a-InGaZnO4 model prepared by cooling at 270 K/ps, O atom (bonded to 1 In, 2 Ga and 1 Zn; 3.65 Å from the defect) at interstitial H (charge +1; as a hydroxyl; nearest metals Ga at 2.3 Å, Ga at 2.7 Å, Zn at 2.7 Å, In at 2.8 Å and Zn at 3.0 Å) by LAK on r²SCAN geometries (remark: such values missed their lab check; a learned potential made the glass) -> oxygen-17 quadrupolar coupling C_Q 3.07 MHz